DFT results

ZnInGaO4 (R3m), Rh on In's site by r2SCAN with HSE06 band edges (remark: less sure for a partly filled d or f shell; the host's gap may be too narrow) => (2+/+) level relative to the valence band maximum 0.55 eV, (2+/+) level's depth below the conduction band minimum 2.48 eV, (+/0) level relative to the valence band maximum 1.37 eV, (+/0) level's depth below the conduction band minimum 1.66 eV
diamond cubic Si (Fd-3m), Au on Si's site next to interstitial F, net spin 2 μB at charge 0 and 1 μB at charge -1 by DFT-r2SCAN (remark: it has rearranged away from the named sites; the spin is unsure; this method missed its lab check) => (0/-) level relative to the valence band maximum 0.67 eV, (0/-) level's depth below the conduction band minimum 0.11 eV
bromellite (BeO), Ti_Be by G0W0 from r2SCAN + r2SCAN relaxation energies (remark: less sure for a partly filled d or f shell; the host's gap may be too narrow; not converged with the cell's size; not checked against measurements) => (2+/+) level relative to the valence band maximum 4.17 eV
hexagonal La2O3 (P-3m1), Br on O's site, on the 1a site with 6 La + 6 O neighbours at a mean 2.94 Å by DD-RSH-CAM (remark: r2SCAN misplaces the host's 4f levels; a less sure level; may be too shallow; the host's gap may be too wide; this method missed its lab check) => (+/0) level relative to the valence band maximum 5.53 eV, (+/0) level's depth below the conduction band minimum 0.76 eV